TlBiTeSe in R3m, temperature: 300, bands: hse06, carriers: holes, doping: 19; perturbation theory (r2SCAN); ε∞ used in AMSET: 19.1
SnPb2CaTe4 in No. 166, temperature: 900, bands: hse06, carriers: electrons, doping: 19; perturbation theory (r2SCAN); ε∞ used in AMSET: 15.9
WHg3O4 in No. 15, temperature: 600, bands: hse06, carriers: holes, doping: 19; perturbation theory (r2SCAN+U); ε∞ used in AMSET: 7.2
rock-salt strontium telluride; perturbation theory (r2SCAN); ε∞ used in AMSET: 5.4
Sn5AuAg2P6 in No. 121, temperature: 900, bands: hse06, carriers: electrons, doping: 19; perturbation theory (r2SCAN); ε∞ used in AMSET: 17.4
Be2AsN3 in No. 44, temperature: 300, bands: hse06, carriers: holes, doping: 19; perturbation theory (r2SCAN); ε∞ used in AMSET: 4.9
AlGaAg2Te4 in No. 121, temperature: 600, bands: hse06, carriers: electrons, doping: 19; perturbation theory (r2SCAN); ε∞ used in AMSET: 9.0
CsCuO in Cmcm, temperature: 900, bands: hse06, carriers: electrons, doping: 19; perturbation theory (r2SCAN+U); ε∞ used in AMSET: 3.5
MgSb in No. 61, temperature: 300, bands: hse06, carriers: electrons, doping: 19; perturbation theory (r2SCAN); ε∞ used in AMSET: 12.4
Au2SbAsTe2 in No. 9, temperature: 600, bands: hse06, carriers: holes, doping: 19; perturbation theory (r2SCAN); ε∞ used in AMSET: 32.2
gallium(III) telluride in No. 9; perturbation theory (r2SCAN); ε∞ used in AMSET: 9.9
Cu2HgTiTe4 in P-42m, temperature: 600, bands: hse06, carriers: holes, doping: 19; perturbation theory (r2SCAN); ε∞ used in AMSET: 9.2